DFT results

Ti5CN4 [R-3m], -1% biaxial strain in the (11-20) plane by PBEsol -> volume 9 A^3/atom
IrO$_5$W [Amm2, no. 38], biaxially strained by +0.8% in the (001) plane by PBE -> average DOS within approximately ±0.2 eV of the Fermi level 0.278 states/eV per atom, largest atomic spin magnetic moment 0.000 μ_B, energy difference ΔE with respect to the unstrained lattice 2.607 meV atom⁻¹, average in-plane normal stress (+ tensile, − compressive) 4.243 GPa
AlInO$_3$ [P6$_3$/mmc, no. 194] by LDA -> calculated minimum direct energy gap 2.809 eV
Mo$_3$Se$_8$Ta [P$\bar{6}$m2, no. 187], biaxially strained by -0.8% in the (0001) plane by PBE+D3(BJ) -> energy difference ΔE with respect to the unstrained lattice 1.950 meV atom⁻¹, average in-plane normal stress (+ tensile, − compressive) -1.768 GPa
Hf$_2$S$_8$TiZr [P2/m, no. 10], -3% biaxial strain parallel to (001), zero out-of-plane strain by PBE+D3(BJ) -> energy difference ΔE with respect to the unstrained lattice 22.09 meV atom⁻¹, average in-plane normal stress (+ tensile, − compressive) -5.855 GPa
ScGa2N3 [P3m1] by HSE06 -> calculated minimum direct energy gap 3.073 eV
Si$_7$Sn [P$\bar{4}$3m, no. 215], biaxially strained by -0.5% in the (001) plane by PBE -> calculated minimum direct energy gap 0.177 eV
Au$_2$In$_3$Pd [R3m, no. 160], at a pressure of 8 GPa by SCAN -> calculated band-gap energy 0.0 eV